Calculated properties

With MS-PBEl, we obtain for the (100) face of ScLa2Te2S2 (No. 139) (11.9-Å-thick slab) a calculated energy gap of 0.00 eV.

With HSE06, we obtain for LaNiIn (P-62m) a calculated energy gap of 0.00 eV.

With PBEsol, we obtain for the (010) face of ScYTe3 (No. 11) (4.2-Å-thick slab) a calculated energy gap of 1.37 eV.

With r2SCAN, we obtain for Al3Cu2Ag3 (No. 156) a calculated energy gap of 0.00 eV.

With B3PW91, we obtain for Ca3SrGe2 (No. 26) a calculated energy gap of 1.26 eV.

Calculations on CuNb2Ti (No. 99) with r2SCAN yield a calculated energy gap of 0.00 eV.

Calculations on AlV3 (No. 123) with HSE06 yield a calculated energy gap of 0.00 eV. In experiments on AlV3 (A15, Pm-3n), the band gap is 0 eV (a metal, no gap).

Calculations on the (001) surface of Sr2Pb (Pnma) (10.1 Å film) with HISS+SOC (remark: doubtful: the k-points may have missed a band edge, or a crossing of bands) yield a calculated energy gap of 0.15 eV.

With r2SCAN+rVV10, we obtain for the (110) face of cubic potassium hexafluorogermanate (11.6-Å-thick slab) a calculated energy gap of 7.25 eV.

With HSE06@PBE, we obtain for LiF (lithium fluoride) (No. 225) a calculated energy gap of 11.64 eV. When LiF (Fm-3m) is measured, the band gap is 14.2 eV (single crystal, direct).

With r2SCAN, we obtain for a (10-10) thin film of PbZnYb (thickness of about 8 Å, with substitution of the outermost Zn by Li) (remark: 4f levels left out) a calculated energy gap of 0.00 eV.

With HSE06, we obtain for the (100) face of Mn3Sr2As2O2 (No. 139) (3.9-Å-thick slab) a calculated energy gap of 0.00 eV.